Cs2GaTaSe4S (C2, no. 5) / r2SCANh / magnetic moment 0.00 μB per atom
NiCuBe2 intermetallic (Fm-3m, no. 225) / r²SCAN / magnetic moment 0.00 μB per atom
Nb5Rh6Sb6 (niobium rhodium antimonide) (Cm, no. 8) / r²SCAN / magnetic moment 0.00 μB per atom
MnSnO4 (P21/c) / r2SCAN+rVV10 / magnetic moment 0.00 μB per atom
Ba2RuSn3 intermetallic (P-62m, no. 189) / r²SCAN / magnetic moment 0.00 μB per atom
Er2MgNi2 intermetallic (R-3, no. 148) / r²SCAN (remark: 4f moments left out) / magnetic moment 0.00 μB per atom
Ca2SnO4 (calcium tin oxide) (Pbam, no. 55) / HSEsol / magnetic moment 0.00 μB per atom
Al6CrO12 (aluminum chromium oxide) (R-3, no. 148) / r2SCAN+rVV10 / magnetic moment 0.00 μB per atom
La2ZrS5 (lanthanum zirconium sulfide) (Pnma, no. 62) / r2SCAN+rVV10 / magnetic moment 0.00 μB per atom
V4Rh16Zn19Ge (vanadium rhodium zinc germanide) (Pm, no. 6) / r²SCAN (remark: the magnetic order is undecided) / magnetic moment 0.00 μB per atom
Ba3Ge2N2 (P21/m, no. 11) / r2SCAN+rVV10 / magnetic moment 0.00 μB per atom
Mg3TeSe2 (Cc, no. 9) / r2SCAN+rVV10 / magnetic moment 0.00 μB per atom
Mn8Ga2Al7Sn intermetallic (Cmcm, no. 63) / r²SCAN / magnetic moment 0.00 μB per atom
EuTa7O19 (europium tantalum oxide) (P6322, no. 182) / r²SCAN (remark: the magnetic order is undecided) / magnetic moment 0.00 μB per atom
SiB3 (Imma) / r²SCAN / magnetic moment 0.00 μB per atom
Zn3WN4 (zinc tungsten nitride) (Pmn21, no. 31) / HSE / magnetic moment 0.00 μB per atom
Ac2SiO5 (P21/c, no. 14) / PBE0 / magnetic moment 0.00 μB per atom
Au2Ti4N3 (gold titanium nitride) (P-3m1, no. 164) / r²SCAN / magnetic moment 0.00 μB per atom
SrMgO2 (P63/mmc) / HSE / magnetic moment 0.00 μB per atom
LiMgPO4 (R3, no. 146) / r²SCAN / magnetic moment 0.00 μB per atom
W2N3 (tungsten nitride) (P-31m, no. 162) / r²SCAN / magnetic moment 0.00 μB per atom
Sc3Bi2I2 (scandium bismuth iodide) (R-3m, no. 166) / r2SCAN+D4 / magnetic moment 0.00 μB per atom
Ba4VN4 (barium vanadium nitride) (P-1, no. 2) / r²SCAN / magnetic moment 0.00 μB per atom
CaIr2P2 (P3221) / r²SCAN / magnetic moment 0.00 μB per atom
Y2Co3GaO8 (yttrium cobalt gallium oxide) (P-1, no. 2) / r²SCAN / magnetic moment 0.00 μB per atom
Lu7InNb8O31 (lutetium indium niobium oxide) (P1, no. 1) / r²SCAN / magnetic moment 0.00 μB per atom
TaVNi intermetallic (Cmcm, no. 63) / r²SCAN (remark: the magnetic order is undecided) / magnetic moment 0.38 μB per atom
UTiNi2H6 (uranium titanium nickel hydride) (Amm2, no. 38) / r²SCAN (remark: the magnetic order is undecided) / magnetic moment 0.00 μB per atom
orthorhombic LaInO3 (Pnma) / r2SCANh / magnetic moment 0.00 μB per atom
AlIrI2Br4 (C2/c, no. 15) / r2SCAN+rVV10 / magnetic moment 0.00 μB per atom
Sr3B2N4 (P212121) / r²SCAN / magnetic moment 0.00 μB per atom
CrW2O9 (P-1) / r2SCAN+rVV10 / magnetic moment 0.00 μB per atom